Calculated properties

Bi4Ni6O19 (I23) / r2SCAN meta-GGA / formation energy -0.99 eV/atom
MnMg₉O₁₀ (Cmmm) / r²SCAN+U / formation energy -2.93 eV/atom
Ga₅Fe (I4/mcm) / r2SCAN meta-GGA / formation energy -0.01 eV/atom
VAl₃₈N₃₉ (P31m) / r²SCANh / formation energy -1.61 eV/atom
Sc₂NiO₄ (P4₁22) / r²SCAN+U / formation energy -3.09 eV/atom
AuHg2 (Cmcm) / r²SCAN+D4 / formation energy 0.06 eV/atom
CaCu5Al7 (Imm2) / r2SCAN meta-GGA / formation energy -0.31 eV/atom
MnBe2P2 (Pnnm) / r2SCAN meta-GGA / formation energy -0.42 eV/atom
MgLaBaSbO₆ (Pc) / r2SCAN meta-GGA / formation energy -2.83 eV/atom
spinel ZnGa2O4 (Fd-3m) / r²SCAN+rVV10 / formation energy -2.07 eV/atom
MoV₇Mg₃₂O₄₀ (P2/m) / r²SCAN+U / formation energy -2.80 eV/atom
VTa₁₁La₄O₃₆ (P1) / r2SCAN meta-GGA / formation energy -3.27 eV/atom
TlPt₆Mg₅ (P4/mmm) / DFT (PBEsol) / formation energy -0.66 eV/atom
Mg3Sb2O8 (I-42d) / r2SCAN meta-GGA / formation energy -2.15 eV/atom
ordered RbMgSb₀.₅As₀.₅ (P4mm) / r2SCAN meta-GGA / formation energy -0.77 eV/atom
tricobalt boride (Co₃B) (Pnma) / r2SCAN meta-GGA / formation energy -0.11 eV/atom